Lu-Rh-Ag-Sn compound Lu$_{3}$RhAg$_{2}$Sn$_{3}$ in P-62m / r2SCAN / shear modulus μ 51 GPa / Young's modulus E 131 GPa
calcium rhenium boride CaRe$_{2}$B$_{6}$ in Immm / PBE / shear modulus μ 155 GPa / Young's modulus E 383 GPa
NaReO4 in F-43m / PBE / shear modulus μ 2 GPa / Young's modulus E 7 GPa
strontium lanthanum vanadium oxide SrLaV$_{2}$O$_{6}$ in Fm-3m / r2SCAN / shear modulus μ 100 GPa / Young's modulus E 257 GPa
zinc beryllium oxide ZnBe$_{4}$O$_{5}$ in Cmc2$_{1}$ / r2SCAN / shear modulus μ 123.6 GPa / Young's modulus E 309 GPa
lanthanum manganese antimonide LaMnSb$_{2}$ in P4/nmm / r2SCAN / shear modulus μ 38 GPa / Young's modulus E 95 GPa
GdB$_{2}$C$_{2}$ in P4/mbm / r2SCAN / shear modulus μ 131.1 GPa / Young's modulus E 317 GPa
CsTlCl3 in Fm-3m / r2SCAN / shear modulus μ 7 GPa / Young's modulus E 18 GPa
lanthanum copper fluoride LaCuF$_{6}$ in R-3m / r2SCAN / shear modulus μ 41 GPa / Young's modulus E 109 GPa
A15 V$_{3}$Co / r2SCAN / shear modulus μ 120.1 GPa / Young's modulus E 307 GPa
rubidium sodium copper oxide RbNaCu$_{2}$O$_{4}$ in Pmmn / r2SCAN+rVV10 / shear modulus μ 19 GPa / Young's modulus E 51 GPa
PbLa2S4 in I-42d / r2SCAN / shear modulus μ 29 GPa / Young's modulus E 77 GPa